Simulation summary

| crystal | symmetry | case | functional | remark | result |
|---|---|---|---|---|---|
| ordered Cd<sub>1.5</sub>Mg<sub>0.5</sub>GeO<sub>3</sub> | P4mm | lattice parameters set to Cd<sub>3</sub>Sn<sub>2</sub>MgO<sub>6</sub> values | DFT-LDA | doubtful | density of states within about 0.4 eV of the Fermi energy 0.111 states/eV per atom |
| Hf2WVO8 | Cmmm | - | GGA-PBEsol | - | density of states within about 0.4 eV of the Fermi energy 0.469 states/eV per atom; DOS spin polarization near E<sub>F</sub> 66.18 %; maximum atom-resolved spin moment 1.960 μB |
| ordered In<sub>0.5</sub>Ga<sub>0.5</sub>Te<sub>0.5</sub>Se<sub>0.5</sub> | P2/m | ε_[001] = -0.8%, uniaxial | r²SCAN | - | density of states within about 0.4 eV of the Fermi energy 0.347 states/eV per atom; strain energy 0.240 meV atom⁻¹; longitudinal stress in uniaxial tension (+) or compression (−) -0.317 GPa |
| hafnium tantalum niobium carbide (HfTa<sub>2</sub>Nb<sub>3</sub>C<sub>6</sub>) | Cm | (100) biaxial strain, ε = -3% | GGA-PBEsol | - | density of states within about 0.4 eV of the Fermi energy 0.316 states/eV per atom; strain energy 41.50 meV atom⁻¹; average in-plane stress (σ<sub>xx</sub> + σ<sub>yy</sub>)/2 (tensile > 0) -20.56 GPa |
| FeSe2 | Pa-3 | - | PBE+D3(BJ) | doubtful | density of states within about 0.4 eV of the Fermi energy 0.167 states/eV per atom |
| manganese indium carbide (Mn<sub>3</sub>InC) | Pm-3m | ferromagnetic | GGA-PBE | - | density of states within about 0.4 eV of the Fermi energy 0.897 states/eV per atom; DOS spin polarization near E<sub>F</sub> -30.52 %; maximum atom-resolved spin moment 1.435 μB |
| lanthanum bismuth antimonide (La<sub>4</sub>BiSb) | Fmm2 | - | r2SCAN+SOC | - | density of states within about 0.4 eV of the Fermi energy 1.079 states/eV per atom |
| FeNiB2 | P2/c | - | DFT-LDA | - | density of states within about 0.4 eV of the Fermi energy 0.539 states/eV per atom; DOS spin polarization near E<sub>F</sub> -15.92 %; maximum atom-resolved spin moment 0.262 μB |
| TaNb3V2N6 | P3m1 | +1.5% biaxial strain in the (0001) plane | GGA-PBEsol | - | density of states within about 0.4 eV of the Fermi energy 0.193 states/eV per atom |
| hafnium zirconium titanium nitride (Hf<sub>3</sub>ZrTi<sub>2</sub>N<sub>6</sub>) | Pm | (001) biaxial strain, ε = -1.5% | GGA-PBE | - | density of states within about 0.4 eV of the Fermi energy 0.361 states/eV per atom; strain energy 7.505 meV atom⁻¹; average in-plane stress (σ<sub>xx</sub> + σ<sub>yy</sub>)/2 (tensile > 0) -7.218 GPa |
| Mo2RuIrO8 | Cmmm | - | GGA-PBE | - | density of states within about 0.4 eV of the Fermi energy 0.463 states/eV per atom |
| RhIr5Al6 | P4/mmm | on the lattice of RhCo5Al6 | GGA-PBEsol | - | density of states within about 0.4 eV of the Fermi energy 0.182 states/eV per atom |